Q: What does HSE06 give for Ru3Al2Sn (P-3m1, No. 164)?
A: The volume is 14.2 Å³/atom.

Q: What does r2SCAN give for V2MoTe6 (C2/m, No. 12)?
A: The calculated band gap is 0.00 eV.

Q: What does PBEsol give for Sc3GeO (Pm-3m, No. 221)?
A: The energy of formation is -1.62 eV/atom.

Task: estimate the r2SCAN result for chalcopyrite zinc tin nitride (I-42d, No. 122) (at 7.5 gigapascals).
Answer: volume 12.9 Å³/atom